Calculated properties

With SevenNet-0 (machine-learned potential), we obtain for AgPbCl3 (space group Pm, No. 6) (remark: without LO-TO splitting) a highest Γ-point phonon frequency of 206 cm⁻¹.
With HISS, we obtain for Ni2Al (space group Cmc21, No. 36) (under 10 GPa pressure) (remark: without LO-TO splitting) a highest Γ-point phonon frequency of 393 cm⁻¹.
Calculations on W2Al (space group I4/mmm) with HSE06 (remark: without LO-TO splitting) yield a highest Γ-point phonon frequency of 355 cm⁻¹.
With PBEsol, we obtain for LaIrCu (space group P-6m2, No. 187) (remark: without LO-TO splitting) a highest Γ-point phonon frequency of 227 cm⁻¹.
Calculations on CaSn2Sb (space group P4/mmm) with LDA (remark: without LO-TO splitting) yield a highest Γ-point phonon frequency of 184 cm⁻¹.
Calculations on ordered Mg0.8Zn0.2O (space group I4/mmm, No. 139) with rigid-ion Morse (force field) (remark: without LO-TO splitting) yield a highest Γ-point phonon frequency of 683 cm⁻¹.
With PBEsol, we obtain for ZrSc2Pt3Pd3In3 (space group Imm2, No. 44) (ε_biax = -1% in the (100) plane) (remark: without LO-TO splitting) a highest Γ-point phonon frequency of 233 cm⁻¹.
With SevenNet-l3i5 (machine-learned potential), we obtain for NbCoMo4 (space group Cmm2) (remark: without LO-TO splitting) a highest Γ-point phonon frequency of 227 cm⁻¹.
With PBEsol, we obtain for CaMgSe2 (space group R3m, No. 160) (remark: without LO-TO splitting) a highest Γ-point phonon frequency of 305 cm⁻¹.
Calculations on Sc2Ni2Ga (space group Immm, No. 71) (lattice fixed to that of Sc2Ni2Si) with PBEsol (remark: without LO-TO splitting) yield a highest Γ-point phonon frequency of 302 cm⁻¹.
Calculations on Hg3STe2 (space group Cmc21) with r²SCAN (remark: without LO-TO splitting) yield a highest Γ-point phonon frequency of 249 cm⁻¹.
Calculations on Cs2Rb2BeAsP (space group R3m) (+1.5% biaxial strain in the (0001) plane) with PBEsol (remark: without LO-TO splitting) yield a highest Γ-point phonon frequency of 810 cm⁻¹.
Calculations on FeCuAl (space group P4/nmm) with r²SCAN (remark: without LO-TO splitting) yield a highest Γ-point phonon frequency of 315 cm⁻¹.
With r²SCAN, we obtain for CsVS3 (space group C2221) (remark: without LO-TO splitting) a highest Γ-point phonon frequency of 493 cm⁻¹.
Calculations on CaMgZn2Al (space group I-4m2, No. 119) (ε_biax = -0.75% in the (001) plane) with r²SCAN (remark: without LO-TO splitting) yield a highest Γ-point phonon frequency of 278 cm⁻¹.
With HSE06, we obtain for Ca2Cu2Sn (space group Cmmm, No. 65) (lattice fixed to that of Y2Cu2Sn) (remark: without LO-TO splitting) a highest Γ-point phonon frequency of 208 cm⁻¹.
With PBEsol, we obtain for beta-MnB (ε_biax = -2% in the (100) plane) (remark: without LO-TO splitting) a highest Γ-point phonon frequency of 822 cm⁻¹.
With PBEsol, we obtain for MgB2GeN4 (space group I-42m, No. 121) (remark: without LO-TO splitting) a highest Γ-point phonon frequency of 922 cm⁻¹.
With rVV10, we obtain for WMo2S5Te (space group P3m1, No. 156) (+1% biaxial strain parallel to (0001), zero out-of-plane strain) (remark: without LO-TO splitting) a highest Γ-point phonon frequency of 427 cm⁻¹.
With r2SCAN+D3(BJ), we obtain for Hf3SSe2Te3 (space group P3m1, No. 156) (ε_biax = -3% in the (0001) plane) (remark: without LO-TO splitting) a highest Γ-point phonon frequency of 301 cm⁻¹.
With r²SCAN, we obtain for Cu5Sn (space group R32, No. 155) (remark: without LO-TO splitting) a highest Γ-point phonon frequency of 234 cm⁻¹.
With SOGGA, we obtain for Mg3Cd (space group Fm-3m) (on the lattice of Mg3Nd) (remark: without LO-TO splitting) a highest Γ-point phonon frequency of 187 cm⁻¹.
With PBEsol, we obtain for Li3TaSe2Te2 (space group Cmm2) (+1.5% uniaxial strain along [010]) (remark: without LO-TO splitting) a highest Γ-point phonon frequency of 384 cm⁻¹.
Calculations on Ag2TeI6 (space group P-31m, No. 162) with vdW-DF3-opt1 (remark: without LO-TO splitting) yield a highest Γ-point phonon frequency of 148 cm⁻¹.